First-principles data

Calculations on VAgCs2S4(012) surface in Fddd with r2SCAN yield a surface energy of 0.2 J/m2.

With r2SCAN+U, we obtain for the (021) surface of BeV2O4 in P21/c a surface energy of 1.8 J/m2.

Calculations on WBSe3(11-20) surface in R3m with r2SCAN+rVV10 yield a surface energy of 1.5 J/m2.

With r2SCAN+rVV10, we obtain for Os2TaHf(211) surface in Fm-3m a surface energy of 2.9 J/m2.

With r2SCAN, we obtain for CdMgCaP2(0001) surface in P3m1 a surface energy of 0.7 J/m2.

With r2SCAN, we obtain for the (010) surface of TiW4C5 in Amm2 a surface energy of 3.0 J/m2.

Calculations on Al19Pt8Y3(10-10) surface in P63/mmc with r2SCAN yield a surface energy of 1.6 J/m2.

With r2SCAN, we obtain for the (02-21) surface of Ba9Pd6O2 in R-3 a surface energy of 0.5 J/m2.

Calculations on ZrTh2O6(013) surface in Immm with r2SCAN yield a surface energy of 0.9 J/m2.

Calculations on the (100) surface of CaBe13 in Fm-3c with r2SCAN yield a surface energy of 2.0 J/m2.

Calculations on AuBiO2(31-1) surface in C2/c with r2SCAN (remark: perhaps lowered by a distortion) yield a surface energy of 0.4 J/m2.

Calculations on NiCo8(411) surface in I4/mmm with r2SCAN yield a surface energy of 2.6 J/m2.

With r2SCAN, we obtain for CoSc3Sb2(101) surface in Pnma a surface energy of 1.0 J/m2.

With r2SCAN, we obtain for Bi2CuNi(02-21) surface in P-3m1 (spin polarisation off) a surface energy of 0.7 J/m2.

With r2SCAN+rVV10, we obtain for Sn2LiTe3(105) surface in Immm a surface energy of 0.4 J/m2.

With r2SCAN, we obtain for TaCsTeO6(011) surface in Imma a surface energy of 0.9 J/m2.